DFT results

With r2SCAN on r2SCAN+rVV10 geometries, we obtain for a surface W atom (bonded to H and 10 W; level with the adsorbate-free surface's top heavy atom; one of 2 alike) beside reacted trisilylamine (split into H8NSi3 (on W) and H (on W)) on bare W(110) (coverage 0.88 per nm²) (remark: other products may be lower) an atoms-in-molecules (AIM) charge on W in the ground state of 0.09 e and a W Bader charge (core-hole state, incl. hole charge) of -0.48 e.